Calculated properties

GGA-PBEsol gives the AuCsTe2Se (010) surface (C2/c) (13.2 Å thick) an electron affinity of 3.23 eV.
GGA-PBEsol gives the tetragonal yttrium oxychloride (100) surface (P4/nmm) (7.7 Å thick) an electron affinity of 1.99 eV.
HSE predicts that the (100) surface of Cs2IrCl4Br2 (I4/mmm) (3.7 Å film) (remark: doubtful: the cells may be in different spin or electronic states, so their differences needn't come from the stated change) has an electron affinity of 5.50 eV.
r2SCAN+D4 gives a 2D slab of magnesium telluride (R-3m) (2-layer slab) an electron affinity of 2.98 eV.
rMS-RPBEl gives the ordered Cd0.25Zn0.75Se0.5Te0.5 (11-20) surface (P3m1) (6.3 Å thick) an electron affinity of 3.36 eV.
rVV10 predicts that a 2D slab of Nb2Sn2PtS10 (Cm) (2-layer slab) (remark: doubtful) has an electron affinity of 5.87 eV.
DFT-LDA gives a 2D slab of manganese(II) bromide (P63mc) (1-layer slab) an electron affinity of 4.91 eV.
HSE12 gives the (010) surface of Cu2CdIn2Se5 (Cm) (4.1 Å film) an electron affinity of 3.60 eV.
HSE gives the lead polonide (110) surface (Fm-3m) (13.9 Å thick) an electron affinity of 4.02 eV.
rVV10 predicts that a 2D slab of Bi2Sb4Se4Te5 (Cm) (2-layer slab) (remark: doubtful) has an electron affinity of 4.84 eV.
r2SCAN+rVV10 predicts that the SrBa2Sb2 (10-11) surface (P-3m1) (12.3 Å thick) has an electron affinity of 1.70 eV.
r²SCAN gives the (100) surface of Fr2MoOCl5 (I4mm) (3.6 Å film) an electron affinity of 4.02 eV.